Simulation summary

Crystal & Space group & Case & Theory & Remark & Formation energy E_f [eV] \\
\hline
calcium platinum gold nitride (Ca₂PtAuN) & #123 & neutral V(Pt), supercell size: 30 atoms, reference: pure elements & PET-MAD-S 1.6 (machine-learned potential) & - & 1.6 \\
magnesium cobalt nickel carbide (MgCoNi₂C) & #123 & neutral V(Ni), supercell size: 30 atoms, reference: pure elements & HSE & doubtful: it includes the strain energy of another functional's geometry & 0.8 \\
cesium scandium copper telluride (CsSc₃Cu₂Te₆) & #12 & neutral V(Cu), supercell size: 36 atoms, reference: pure elements & r²SCAN+rVV10 & doubtful: it includes the strain energy of another functional's geometry & 0.4 \\
InAl₂BP₄ & #160 & neutral V(B), supercell size: 32 atoms, reference: pure elements & HSE & doubtful: it includes the strain energy of another functional's geometry & 1.5 \\